Simulation summary

crystal, symmetry, method, bulk modulus [GPa], observed
La2CaNi2, Cmmm, MACE-MPA-0 (machine-learned potential), 37, -
CdGePBi, "I2₁2₁2₁, orthorhombic", PET-OMat-S+D3(BJ) (machine-learned potential), 48, -
ScPdCdZn, F-43m, PBEsol, 108, -
HfPd₂Al, "P6₃/mmc, hexagonal", PET-MAD-S 1.6 (machine-learned potential), 159, -
SnGe2O6, P-31m, SevenNet-l3i5 (machine-learned potential), 183, -
wurtzite ZnSe, "P6₃mc, hexagonal", PET-OMAD-S (machine-learned potential), 64, "ZnSe (cubic, F-43m): bulk modulus 59.5 GPa (single crystal, 298 K, from single-crystal elastic constants at constant E)"
MgCaNi₂P₂, "P-3m1, trigonal", PBEsol, 104, -
ordered Hg₀.₂Zn₀.₈Te, "Imm2, orthorhombic", PET-OMAD-S (machine-learned potential), 47, -
Sc₃InO, "Pmmm, orthorhombic", MACE-MPA-0 (machine-learned potential), 84, -
Sc2ZnIn, P4/mmm, PBEsol, 79, -
RbNa₂Sc₃S₆, "Cm, monoclinic", HSE12, 53, -
Si3GeS4, Cm, r²SCAN+D3(BJ), 31, -
Hf2TaNbGe2, Immm, PBEsol, 164, -
BaRh₂Cd, "R-3m, rhombohedral", PBEsol, 73, -
VNO, P21/c, PBEsol, 257, -
MgHf₂C, "R3m, rhombohedral", PBEsol, 102, -